Simulation summary

| Crystal | Symmetry | Theory | Result |
|---|---|---|---|
| AgKSe$_3$Zr | Cmcm | r²SCAN+rVV10 | electron mass (along a) 0.25 m_e; electron mass (along b) 6.0 m_e; electron mass (along c) 29 m_e |
| Au$_3$Sn$_2$Te$_2$ | C2/m | r²SCAN+rVV10 | formation energy -0.03 eV/atom |
| SrMn2Cl6 | P-31m | r²SCAN+U+rVV10 shifted to the HSE06 gap | refractive index at long wavelengths 1.75; electronic permittivity 3.06; refractive index at 589 nm 1.77; birefringence at long wavelengths 0.011; birefringence at 589 nm 0.012; Abbe number 43 |
| LiSbSiO5 | C2/c | r2SCAN meta-GGA | mean Bader charge (Li) 0.91 e; mean Bader charge (Sb) 3.23 e; mean Bader charge (Si) 3.33 e; mean Bader charge (O) -1.49 e |